Calculated properties

r2SCAN+rVV10 predicts that a surface N atom (bonded to H and Si, and to Hf of the adsorbate; 0.1 Å above the adsorbate-free surface's top heavy atom; one of 2 alike) beside the adsorbed product of the step N-H* + N-Hf(NEtMe)3* → (N)2Hf(NEtMe)2* + HNEtMe (earlier: Hf(NEtMe)4 binds at N-H and loses NEtMe as HNEtMe) on β-Si3N4(0001) with 6.0 NH2 and 6.0 NH per nm² (coverage 0.67 per nm²) (remark: the product may have lower forms) has a bond length N-H of 1.01 Å, a bond length N-Si of 1.70 Å and a bond length N-Hf (to the adsorbate) of 2.10 Å.

r2SCAN+rVV10 gives an N atom (in C9H27N3Sn; bonded to H, 2 C and Sn; donating an H bond to O) of reacted Sn(iPr)(NMe2)3 (turned into C9H27N3Sn (with H2 from the slab, on O)) on α-cristobalite SiO2(101) with 4.9 single silanols per nm² (coverage 0.61 per nm²) (remark: other products may be lower) a bond length N-H of 1.07 Å, a bond length N-C of 1.48 Å, a bond length N-Sn of 2.20 Å, a hydrogen-bond length from H to its acceptor (donated to O) of 1.60 Å and a height above the adsorbate-free surface's top heavy atom of 1.7 Å.

r2SCAN+rVV10 gives a surface N atom (bonded to H and 2 Hf, and to Hf of the adsorbate; 0.1 Å below the adsorbate-free surface's top heavy atom) beside the adsorbed product of the step N-H* + HfCl4 → N-HfCl3* + HCl on aminated m-HfO₂(001) surface with bridging NH₂ and bridging OH coverages of 3.8 and 3.8 nm⁻², respectively (adsorbate coverage of 0.95 per nm²) (remark: the surface is metastable, as it has a lower form; the product may have lower forms) a bond length N-H of 1.02 Å, a shortest bond length N-Hf of 2.16 Å, a longest bond length N-Hf of 2.27 Å and a bond length N-Hf (to the adsorbate) of 2.06 Å.